Calculated properties

- glassy 46.7Ga2O3–40.2In2O3–13.1ZnO (mol%): r2SCAN+rVV10 (remark: a learned potential made the glass) density 6.03 g/cm³